Simulation summary

According to DFT-HSE06, an interstitial fluorine atom (F$_{i}$) in ceria (CeO$_{2}$) (No. 225) (remark: r2SCAN misplaces the host's 4f levels; a lower state may be missing; the guest may have taken a host atom's site; the host's gap may be too narrow; this method missed its lab check) has a (3+/+) transition level above the valence band of 1.19 eV, a (3+/+) transition level below the conduction band of 2.44 eV, a (+/-) transition level above the valence band of 1.72 eV and a (+/-) transition level below the conduction band of 1.91 eV. At the r²SCAN+rVV10 + spin-orbit coupling level, interstitial Ni inside the layer in free-standing monolayer 1T-PtSe2 (remark: the same atoms are lower as another defect; such values missed their lab check) shows a (+/0) donor level above the valence band of -0.13 eV, a (+/0) donor level below the conduction band of 1.53 eV and a position of the +1/0 defect transition level relative to E$_{vac}$ of -5.88 eV. According to DFT-r2SCAN, scandium incorporated on the lanthanum sublattice (Sc$_{La}$) in hexagonal La$_{2}$O$_{3}$ (No. 164) (lowest formation energy configuration for each q) (remark: not checked against measurements) has a (0/-) acceptor level above the valence band of 4.12 eV, a pressure coefficient of ε(0/-1) − E$_{V}$ of 10 meV/GPa and a pressure coefficient of the (0/-1) transition level relative to the conduction band, as depth below the CBM of -8 meV/GPa. At the rev-vdW-DF2 level, Ru on Mo's site in free-standing monolayer 2H-MoTe2 (remark: such values missed their lab check) shows a (0/-) acceptor level above the valence band of 1.14 eV, a (0/-) acceptor level below the conduction band of -0.03 eV and a position of the 0/-1 defect transition level relative to E$_{vac}$ of -3.94 eV. At the HISS level, interstitial Fe in 4H-SiC (P63mc) (net spin 2 μB at charge 0 and 1 μB at charge -1) (remark: this method missed its lab check) shows a (0/-) acceptor level above the valence band of 3.15 eV and a (0/-) acceptor level below the conduction band of 0.53 eV. At the r²SCAN+rVV10 on r²SCAN geometries level, an extra Ru atom in porous organosilicate glass (SiCOH) with two methyl groups to three Si (mean over cells' lowest sites) (remark: not checked against measurements; the glass is a bond-switching model) shows a (2+/+) double donor level above the valence band of 0.92 eV, a (+/0) donor level above the valence band of 2.52 eV and a (0/-) acceptor level above the valence band of 4.86 eV. At the rev-vdW-DF2 level, N adatom on a freestanding 1T-phase HfS$_{2}$ monolayer (remark: the same atoms are lower as another defect; such values missed their lab check) shows a (+/0) donor level above the valence band of 0.22 eV, a (+/0) donor level below the conduction band of 1.00 eV, a position of the +1/0 defect transition level relative to E$_{vac}$ of -6.30 eV, a (0/-) acceptor level above the valence band of 0.86 eV, a (0/-) acceptor level below the conduction band of 0.36 eV and a position of the 0/-1 defect transition level relative to E$_{vac}$ of -5.66 eV. According to DFT-HSE06, a single Mo vacancy in suspended monolayer 2H-MoS$_{2}$ subjected to 2% equibiaxial tension (remark: a charge is only barely stable; such values missed their lab check) has a (+/0) donor level above the valence band of 0.07 eV, a (+/0) donor level below the conduction band of 1.68 eV and a position of the +1/0 defect transition level relative to E$_{vac}$ of -6.21 eV.